Computed values

Na4P2S6 (C2/m), holes by HSE06 + spin-orbit coupling -> thermoelectric power at 900 K and a carrier density of 1e+18 cm⁻³ 743 μV/K, thermoelectric power at 900 K and a carrier density of 1e+19 cm⁻³ 545 μV/K, thermoelectric power at 900 K and a carrier density of 1e+20 cm⁻³ 347 μV/K, thermoelectric power at 900 K and a carrier density of 1e+21 cm⁻³ 156 μV/K
zinc manganese indium sulfide (ZnMnIn4S8) (No. 8) by r2SCAN+rVV10 -> average on-site force constant of Zn 104 N/m, average on-site force constant of Mn 73 N/m, average on-site force constant of In 156 N/m, average on-site force constant of S 129 N/m
MnSiF6 (R-3) by r2SCAN+U -> energy above hull (E_hull) 0.0 meV atom⁻¹, theoretical density 3.43 g/cm3
SrInAlTe4 (P4/nbm) by r2SCAN+rVV10 -> Al–Te nearest-neighbor distance 2.65 angstrom, In–Te nearest-neighbor distance 2.80 angstrom, Sr–Te nearest-neighbor distance 3.48 angstrom
Bi2 O1 Se2 (No. 36), T/K = 300 by r2SCAN+rVV10 -> 100 × F_cubic/F_harmonic at classical thermal displacements 19, Γ_4ph as a percentage of Γ_total for heat-carrying phonons 11, percentage of lattice thermal conductivity from wave-like tunnelling 21
TlInS2 (thallium indium disulfide) (No. 166), electron carriers by r2SCAN + spin-orbit coupling (remark: The undoped crystal's own electrons and holes change the coefficient by 10 μV/K or more up to 10¹⁸ per cm³ at 900 K, and the second set's often at heavier doping and lower temperature too. Those values hang on the gap, and on giving electrons and holes the same relaxation time. r2SCAN usually makes a gap too narrow. HSE06 gives these bands a gap of 1.21 eV) -> maximum S²σ/τ at 300 K 14 ×10¹⁰ W/(m K² s), maximum S²σ/τ at 600 K 38 ×10¹⁰ W/(m K² s), maximum S²σ/τ at 900 K 61 ×10¹⁰ W/(m K² s)
crednerite CuMnO2 by r2SCAN+U -> Cu RMS displacement per axis at 298 K 0.113 angstrom, Mn RMS displacement per axis at 298 K 0.072 angstrom, O RMS displacement per axis at 298 K 0.080 angstrom
Ba3 In2 O5 Se1 (No. 123) by r2SCAN meta-GGA -> Frohlich constant for electrons 1.77, stabilisation energy of the electron polaron 61 meV, polaron-renormalized electron effective mass 0.31 mₑ, Fröhlich electron-phonon coupling parameter for holes 5.52, average ħω_LO 34 meV